Computed values

Crystal & Space group & Case & Method & Computed band gap [eV] \\
\hline
(100) HfRuSi surface & Pnma & 12.7 Å film & r2SCAN+D3(BJ)-ATM & 0.00 \\